formula	theory	result
oxygen migration along O–Si⁴⁺–O in amorphous SiO$_2$ (model B, site 1, Si–O–Si angles of 117° and 130°)	DFT-HSE06	energy difference for the hop (final minus initial) -0.08 eV
wide sample 3 of the contact of amorphous Ti$_{0.50}$Si$_{0.50}$ on silicon with Si replaced by Ga at plane 5, site 3 (4 Si neighbours)	HSE06 + SOC	ΔE$_{seg}$ (bulk reference) -0.94 eV; electron Schottky barrier shift Δφ$_{Bn}$ 0.450 eV
H$_3$Si-OCH$_3$ molecule	ωB97M-V (PySCF)	Si-O bond energy 4.694 eV
Sb-doped a-Ni$_{0.50}$(Si,Ge)0.50/Si$_{0.5}$Ge$_{0.5}$ contact (sample 3, dopant on Ge site 2 in plane 3, with 3 Ge and 1 Si neighbors)	HSE06 + SOC	ΔE$_{seg}$ (bulk reference) -0.88 eV; electron Schottky barrier shift Δφ$_{Bn}$ -0.438 eV